Simulation summary

Within r2SCAN ΔSCF on r2SCAN+rVV10 geometries, an F atom (in F4H3N2W; bonded to W; accepting an H bond from O; one of 3 alike) of the adsorbed product of the step O-WF5* + N2H4 → O-WF4(NHNH2)* + HF (earlier: WF6 binds at O-H and loses F as HF) on α-cristobalite SiO₂(101) surface with 4.9 single silanol groups per nm² (coverage 0.61 × 10¹⁴ cm⁻²) (remark: its lab check passed, but had no case like this; the product may have lower forms) is found to have a F 1s core-level binding energy (CLBE, from the surface's pre-adsorption vacuum level, aligned to one measured peak) of 690.90 eV. A surface F atom (bonded to Al, and to Ti of the adsorbate; 0.2 Å below the adsorbate-free surface's top heavy atom; one of 2 alike) beside intact adsorbed TiCl4 on partially F-terminated AlN(0001) (three F to every four top Al atoms) (coverage 1.00 × 10¹⁴ cm⁻²) was studied in HSE06 ΔSCF on r2SCAN+rVV10 geometries (remark: its lab check passed, but had no case like this; the slab has an unscreened polarization field; the slab's own field lowers the top's lines by roughly 0.55 eV against the substrate's; a bond of the surface opens), where its F 1s core-level binding energy (CLBE, from the surface's pre-adsorption vacuum level, aligned to one measured peak) equals 692.23 eV. Within PBEsol ΔSCF on r2SCAN+rVV10 geometries, an F atom (in ClF; bonded to Cl) of reacted ClF3 (split into ClF (on O) and 2 × F (on Hf)) on bare monoclinic HfO2(001) (coverage 0.95 per nm²) (remark: its lab check passed, but had no case like this; the surface is metastable, as it has a lower form; other products may be lower; less sure, as electrons probably drifted into a level that the hole pulls down) is found to have a F 1s core-level binding energy (CLBE, from the surface's pre-adsorption vacuum level, aligned to one measured peak) of 689.93 eV. Within r2SCAN ΔSCF on r2SCAN+rVV10 geometries, an F atom (bonded to Ga, and to Cu of the surface; one of 2 alike) of intact adsorbed GaF3 on pristine copper (111) substrate (coverage 1.14 × 10¹⁴ cm⁻²) (remark: its lab check passed, but had no case like this) is found to have a F 1s core-level binding energy relative to E_F (calibrated against one experimental peak) of 683.27 eV.